Calculated properties

Formula & Space group & System & Theory & Remark & Result \\
\hline
In2Ga2AlN5 & Cm & Si substituting for N (next to 2 Ga and 2 In), 1 in 25 & RS-DDH & - & computed widest gap near the Fermi level 1.168 eV; computed gap between filled and empty levels 1.168 eV; net spin moment of the cell 1 μB; largest spin moment on one atom 0.210 μB \\
A-site-ordered perovskite Al$_{4}$Mn$_{3}$YO$_{12}$ & - & lead on the manganese site (PbMn), sublattice concentration 1/6 & DSH & not the ground state; doubtful & computed widest gap near the Fermi level 1.882 eV; computed gap between filled and empty levels 1.882 eV; net spin moment of the cell 19 μB \\
Ba2WO3F4 & Cc & Cl substituting for F (site 3 of 4), 1 in 16 & DSH & - & computed widest gap near the Fermi level 6.532 eV; computed gap between filled and empty levels 6.532 eV \\
YLuF6 & Fm-3m & - & DFT (PBEsol) & - & computed widest gap near the Fermi level 6.426 eV; computed gap between filled and empty levels 6.426 eV \\
Ge2Bi2S2Te3 & R3m & - & LAK & - & computed widest gap near the Fermi level 0.764 eV; computed gap between filled and empty levels 0.764 eV \\
CoLiC$_{4}$O$_{4}$ & P-43m & iridium on the cobalt site (IrCo), sublattice concentration 1/4 & SCAN & - & computed widest gap near the Fermi level 4.006 eV; computed gap between filled and empty levels 4.006 eV \\
Zn$_{2}$Cd$_{3}$MgO$_{6}$ & R3 & neutral vacant oxygen site (VO) (site 4 of 4), 24-site supercell & hybrid DFT (HSE06) & - & computed widest gap near the Fermi level 1.635 eV; computed gap between filled and empty levels 1.635 eV \\
yttrium manganese selenide (Y$_{2}$MnSe$_{4}$) & I4$_{1}$/amd & S$_{Se}$ center, 1/16 substitution & HSEsol & - & computed widest gap near the Fermi level 1.532 eV; computed gap between filled and empty levels 1.532 eV; net spin moment of the cell 20 μB; largest spin moment on one atom 4.555 μB \\
Ga5Al3N8 & R3m & Eu substituting for Al (site 2 of 3), 11.1% Eu & DFT (PBEsol) & - & computed widest gap near the Fermi level 1.569 eV; computed gap between filled and empty levels 0.000 eV \\
Mg3Ga2SnO8 & Cm & - & hybrid DFT (HSE06) & - & computed widest gap near the Fermi level 4.127 eV; computed gap between filled and empty levels 4.127 eV \\
ZnLiCl$_{3}$ & C2/m & neutral chlorine self-interstitial (Cl$_\text{i}$), 30-site supercell & HSEsol & - & computed widest gap near the Fermi level 3.434 eV; computed gap between filled and empty levels 1.893 eV; net spin moment of the cell 1 μB; largest spin moment on one atom 0.458 μB \\
ordered Ga$_{0.2}$Al$_{0.8}$P$_{0.8}$As$_{0.2}$ & I-4 & neutral antisite gallium on the phosphorus sublattice (GaP), 40-site supercell & DFT-LDA & doubtful: the moment doesn't fit the electron count, so bands are partly filled on this k-mesh & computed widest gap near the Fermi level 0.556 eV; computed gap between filled and empty levels 0.000 eV \\
Zn$_{7}$S$_{4}$Te$_{3}$ & R3m & iodine on the tellurium site (ITe) (site 1 of 3), sublattice concentration 1/9 & DFT (PBEsol) & doubtful: it relaxed to a cell whose proportions differ from the given one's by over 8% & computed widest gap near the Fermi level 0.276 eV; computed gap between filled and empty levels 0.000 eV \\
ordered Cd$_{0.125}$Hg$_{0.125}$Zn$_{0.75}$Se & P-42m & neutral cadmium self-interstitial (Cd$_\text{i}$), 32-site supercell & DFT (r2SCAN) & - & computed widest gap near the Fermi level 0.239 eV; computed gap between filled and empty levels 0.038 eV \\
CaRuO4 & I41/amd & - & HSEsol & - & computed widest gap near the Fermi level 2.354 eV; computed gap between filled and empty levels 2.354 eV; largest spin moment on one atom 0.911 μB \\
Zn$_{5}$Mg$_{2}$S$_{7}$ & R3m & cadmium on the magnesium site (CdMg) (site 2 of 2), sublattice concentration 1/6 & M06-2X & - & computed widest gap near the Fermi level 6.052 eV; computed gap between filled and empty levels 6.052 eV \\